Simulation summary

| Crystal | Symmetry | Theory | Result |
|---|---|---|---|
| WNi$_{3}$Rh$_{2}$ | No. 65 | r²SCAN | Rh magnetic moment 0.07 μB |
| CoPt2Te6 | P-31m | r²SCAN+rVV10 | plasma frequency ω$_{p}$ 3.75 eV; root mean square (RMS) electron velocity on the Fermi surface 8.46 ×10⁵ m/s; interconnect figure of merit ρλ 31.5 ×10⁻¹⁶ Ω m²; plasma frequency along the direction where it is lowest 3.07 eV; ħω_p (max) 4.05 eV; resistivity–mean free path product along the best axis 27.3 ×10⁻¹⁶ Ω m² |
| Ag$_{2}$Nb$_{3}$TeS$_{6}$ | No. 38 | r²SCAN | E$_{form}$ -1.0 eV/atom |
| Ca$_{2}$Fe$_{3}$B$_{5}$ | No. 5 | r²SCAN | elastic constant C$_{44}$ 119 GPa; elastic constant C$_{55}$ 30.8 GPa; elastic constant C$_{66}$ 42.1 GPa; elastic constant C$_{15}$ -9.1 GPa; elastic constant C$_{25}$ -10.7 GPa; elastic constant C$_{35}$ -17.4 GPa |
| iota-phase Ce$_{7}$O$_{12}$ | - | r²SCAN+U | number of 5d electrons per cerium atom in filled states 1.3; occupied Ce 5d band centre relative to E$_{F}$ -4.47 eV; number of 4f electrons per cerium atom in filled states 1.0; occupied Ce 4f band centre relative to E$_{F}$ -1.28 eV; number of 2p electrons per oxygen atom in filled states 4.7; occupied O 2p band centre relative to E$_{F}$ -3.80 eV |
| Ca$_{2}$ZrO$_{4}$ | No. 55 | r²SCAN shifted to the HSE06 gap | direct absorption edge (α = 1 μm⁻¹) 5.86 eV; calculated energy difference ΔE (absorption onset minus band gap) 0.39 eV; direct absorption edge (α = 10 μm⁻¹) 6.36 eV; direct contribution to the absorption coefficient at 589 nm 0.00 per μm; limiting efficiency of a 0.5-micrometre-thick solar cell based on the direct absorption spectrum 0.0 % |
| Mg3Au4Ga4 | Immm | r²SCAN | NN Au–Ga separation 2.54 angstrom; NN Mg–Au separation 2.85 angstrom |
| Li2CaTa2O7 | Pnma | r²SCAN | E$_{hull}$ 0.0 meV per atom; cohesive energy 6.47 eV/atom; ρ$_{calc}$ 6.42 g/cm3; spin-orbit-corrected formation energy per atom -3.044 eV/atom |
| Ti$_{2}$TaSb | No. 123 | r²SCAN | DOS at E$_{F}$ with SOC 0.67 per eV per atom |
| BaNi6As2 | P4/mmm | r²SCAN | absorption cross section per unit volume of a small sphere in water from 400 to 700 nm 26 μm²/μm³; absorption cross section per unit volume of a small sphere in water from 700 to 1350 nm 5.7 μm²/μm³ |
| Na$_{2}$C$_{6}$O$_{4}$Br$_{2}$·4H$_{2}$O | No. 2 | r²SCAN+rVV10 | elastic constant C$_{24}$ -0.6 GPa; elastic constant C$_{25}$ -0.1 GPa; elastic constant C$_{26}$ -4.5 GPa; elastic constant C$_{34}$ -4.0 GPa; elastic constant C$_{35}$ -14.9 GPa; elastic constant C$_{36}$ -2.5 GPa |
| Ba$_{2}$Pd$_{6}$AuSi | No. 12 | r²SCAN | ε$_{2}$ at 0.5 eV excluding the intraband (Drude) term 20; ε$_{2}$ at 0.75 eV excluding the intraband (Drude) term 22; ε$_{2}$ at 1 eV excluding the intraband (Drude) term 17; ε$_{2}$ at 1.25 eV excluding the intraband (Drude) term 16; ε$_{2}$ at 1.5 eV excluding the intraband (Drude) term 20; ε$_{2}$ at 2 eV excluding the intraband (Drude) term 19 |
| elemental silver (Ag) | No. 166 | r²SCAN | elastic constant C$_{11}$ 148 GPa; elastic constant C$_{12}$ 90.8 GPa; elastic constant C$_{13}$ 72.1 GPa; elastic constant C$_{33}$ 165 GPa; elastic constant C$_{44}$ 25.1 GPa; elastic constant C$_{14}$ 4.1 GPa |
| C14H9Cl2N3O3S | P-1 | r²SCAN+SOC | SOC-induced valence-band spin splitting 0.00 meV; spin-splitting parameter α of the valence band 0.00 eV Å; spin splitting Δ$_{CB}$ 0.00 meV; spin-splitting coefficient α$_{CB}$ 0.00 eV Å |
| Nb$_{2}$Fe$_{3}$Cu | No. 194 | r²SCAN | net spin moment 0.0 μ_B/atom |
| MnCu2Zn | Fm-3m | r²SCAN+SOC | manganese orbital moment m$_{orb}$ for S ∥ a 0.005 μB; copper orbital moment m$_{orb}$ for S ∥ a 0.005 μB |
| C$_{10}$H$_{10}$F$_{2}$S$_{2}$ | No. 2 | r²SCAN+rVV10 | shear modulus 5.6 GPa; Young modulus 14.5 GPa; transverse contraction ratio 0.30; ρ$_{calc}$ 1.61 g/cm3; K 11.8 GPa; A$_{U}$ 1.2 |
| ScIn$_{2}$ | No. 141 | r²SCAN | ε$_{2}$ at 3 eV excluding the intraband (Drude) term 14; ε$_{2}$ at 5 eV excluding the intraband (Drude) term 8.0 |
| AgVOF$_{4}$ | No. 14 | r²SCAN | E$_{form}$ -2.5 eV/atom |
| AcH(CN2) | P21/m | r²SCAN | DOS effective mass m$_{d}$* of the conduction band 1.7 m0; conduction band effective density of states N$_{c}$ at room temperature 5.4e+19 cm⁻³; energy of the next conduction band above the lowest one 0.40 eV; valence-band hole effective mass 1.8 m0; valence-band density-of-states effective mass 4.4 m0; 300 K effective density of valence-band states N$_{V}$ 2.3e+20 cm⁻³ |
| ScZr4Ru | C2/m | r²SCAN | absorption cross section per unit volume of a small sphere in water from 400 to 700 nm 11 μm²/μm³; absorption cross section per unit volume of a small sphere in water from 700 to 1350 nm 4.2 μm²/μm³ |
| ZnHfN$_{2}$ | No. 122 | r²SCAN+SOC | SOC-induced valence-band spin splitting 100 meV; spin splitting Δ$_{CB}$ 10 meV; spin-splitting coefficient α$_{CB}$ 0.22 eV Å |
| Ti$_{3}$Pd$_{4}$Cu$_{2}$ | No. 15 | r²SCAN | plasma frequency ω$_{p}$ 2.05 eV; root mean square (RMS) electron velocity on the Fermi surface 2.07 ×10⁵ m/s; interconnect figure of merit ρλ 28.1 ×10⁻¹⁶ Ω m²; plasma frequency along the direction where it is lowest 1.50 eV; ħω_p (max) 2.31 eV; resistivity–mean free path product along the best axis 22.0 ×10⁻¹⁶ Ω m² |
| Ra$_{2}$MgReO$_{6}$ | No. 225 | r²SCAN | calculated band gap 0.0 eV |